{"compound": "CsZnInTe3", "space_group": "C2/c", "system": "temperature: 300", "method": "r²SCAN+rVV10", "lattice thermal conductivity along the c axis at 300 K (BTE, r2SCAN) [W/(m K)]": 0.26}
{"compound": "Pb1 Pt1 Se3", "space_group": "Pnma", "system": "temperature: 300", "method": "derived from AMSET without the carriers' screening of phonons (r²SCAN's bands fitted to HSE06's, with spin-orbit coupling), and from the phonons' Boltzmann equation (r²SCAN+rVV10)", "peak n-type ZT at 600 K with the lattice thermal conductivity scaled from 300 K": 1.08}
{"compound": "B2 Mg1 O4(0001)", "space_group": "R-3", "method": "DFT (r2SCAN)", "γ_surf [J/m2]": 0.56}
{"compound": "Ba2 Fe1 O6 Sb1", "space_group": "Fm-3m", "method": "r²SCAN+U", "shear modulus [GPa]": 93, "Young modulus [GPa]": 233}
{"compound": "Ta1 Ti2(105)", "space_group": "I4/mmm", "method": "DFT (LDA)", "γ_surf [J/m2]": 2.09}
{"compound": "Lu5 N8 Ti1 Zr2", "space_group": "R-3m", "method": "DFT (r2SCAN)", "formation energy per atom [eV per atom]": -2.00}
{"compound": "ZnGa2GeN4", "space_group": "I-4", "system": "temperature: 300", "method": "Boltzmann equation in PET-MAD, on a structure that the potential relaxed and DFT didn't", "coherence (tunnelling) conductivity normalised to total κL at 300 K (BTE, MLIP force constants) [%]": 0.20, "4-phonon scattering normalised by total scattering for heat-transporting modes at 300 K (phonon Boltzmann equation, MLFF) [%]": 3.6, "MFP below which phonons contribute 50% of κ_lat at 300 K (ML potential, BTE) [nm]": 297.6, "lattice contribution to the a-axis thermal conductivity at 300 K (MLFF + BTE) [W/(m K)]": 86.51, "MLIP-BTE κl ∥ b at 300 K [W/(m K)]": 86.51, "lattice contribution to the c-axis thermal conductivity at 300 K from Boltzmann transport theory with a machine learning potential (MLP) [W/(m K)]": 83.29}
{"compound": "Ni2 P2 Rb1", "space_group": "C2/m", "method": "r²SCAN, from the Fermi surface", "⟨ħω_p⟩ [eV]": 3.23}
{"compound": "GeSiO4", "space_group": "Cmmm", "system": "temperature: 300", "method": "DFT (r2SCAN)", "lattice thermal conductivity along the c axis at 300 K (BTE, r2SCAN) [W/(m K)]": 69.05}
{"compound": "Cu4 Hg1 Sn1", "space_group": "F-43m", "method": "DFT (r2SCAN)", "shear modulus [GPa]": 41, "Young modulus [GPa]": 109}
{"compound": "B4 Fe1 Mn1 Ni2", "space_group": "Pm", "method": "DFT (r2SCAN)", "atomic volume [Å³ per atom]": 8.1}
{"compound": "Co2 Mn1 Sb2 V1", "space_group": "P-4m2", "method": "DFT (r2SCAN)", "shear modulus [GPa]": 68, "Young modulus [GPa]": 174}
{"compound": "B1 Ta2", "space_group": "I4/m", "method": "DFT (r2SCAN)", "ΔE vs. competing phases [meV atom⁻¹]": 24, "N(EF) [per eV per atom]": 0.45}
{"compound": "As1 Ge1 Mo1", "space_group": "C2/m", "method": "hybrid DFT (HSE06)", "formation energy per atom [eV per atom]": -0.19}
{"compound": "Ni2 P2 Th1", "space_group": "I4/mmm", "method": "DFT (r2SCAN)", "total magnetic moment per atom [μ_B/atom]": 0.00}
{"compound": "As3 B1 Ca2 Th3", "space_group": "P63/mcm", "method": "DFT (r2SCAN)", "ΔE vs. competing phases [meV atom⁻¹]": 153, "N(EF) [per eV per atom]": 0.78}
{"compound": "YCoSn", "space_group": "P-62m", "method": "DFT (r2SCAN)", "calculated density [g/cc]": 7.31, "ΔE vs. competing phases [meV atom⁻¹]": 133, "E_coh per atom [eV per atom]": 4.47, "N(EF) [per eV per atom]": 0.46}
{"compound": "O2 Ti1", "space_group": "P321", "method": "HSE06, of the electrons alone, at long wavelengths", "birefringence": 0.024, "refractive index": 2.445, "experimental value": "O2 Ti1 (phase not stated): refractive index 2.9 (at 488 nm, 298 K); O2 Ti1 (rutile, P42/mnm): size of the birefringence 0.287 (mean value)"}
{"compound": "HgZnSe2", "space_group": "Pna21", "system": "temperature: 600, bands: hse06, carriers: electrons, doping: 19", "method": "strained cells' levels (r²SCAN, without spin-orbit coupling)", "electron deformation potential [eV]": 5.2}
{"compound": "Au1 Cu1 Hf2 Zr2", "space_group": "P4/mmm", "method": "DFT (r2SCAN)", "shear modulus [GPa]": 53, "Young modulus [GPa]": 139}
{"compound": "In1 Pt1 Sc1(30-32)", "space_group": "P-62m", "method": "DFT (r2SCAN)", "γ_surf [J/m2]": 1.27}
{"compound": "B6 Be4 O13", "space_group": "I-43m", "method": "DFT (r2SCAN)", "formation energy per atom [eV per atom]": -2.68}
{"compound": "S4 W1 Zn3", "space_group": "P-43m", "method": "DFT (r2SCAN)", "calculated density [g/cc]": 5.30, "ΔE vs. competing phases [meV atom⁻¹]": 512, "E_coh per atom [eV per atom]": 3.42, "N(EF) [per eV per atom]": 0.32}
{"compound": "S6 Sc1 Ta3", "space_group": "P6322", "method": "hybrid DFT (HSE06)", "theoretical E_gap [eV]": 0.61}